the Si_Ga centre near the interface of Al$_2$O$_3$-capped GaN(0001) (3.5 Å into the GaN from interface 1, the Ga face, (0001), of GaN against Al2O3) was studied in HISS (remark: one site in one model; shallow levels aren't counted), where its charge state stable throughout the band gap of GaN equals 1 e.
a Ga dangling bond (backed by three N) after F addition, near the HfO$_2$/GaN(0001) interface (0.7 Å into the GaN from interface 1, the Ga face, (0001), of GaN against HfO2) was studied in DFT-r2SCAN (remark: one site in one model; shallow levels aren't counted; a lower structure may be missing; the passivant also bonds to other atoms), where its charge state stable throughout the band gap of GaN equals 0.00 e.
Within TASK, an N dangling bond backed by three Ga, with the N replaced by Se, near the SiO$_2$/polar GaN interfaces (1.1 Å into the GaN from interface 2, the N face, (000-1), of GaN against SiO2) (remark: one site in one model; shallow levels aren't counted) is found to have a charge state stable throughout the band gap of GaN of 0.00 e.
an N vacancy with added O near the interface of Si3N4 on the polar faces of GaN (3.9 Å into the GaN from interface 1, the Ga face, (0001), of GaN against Si3N4) was studied in DFT-HSE06 (remark: one site in one model; shallow levels aren't counted), where its charge state stable throughout the band gap of GaN equals 1 e.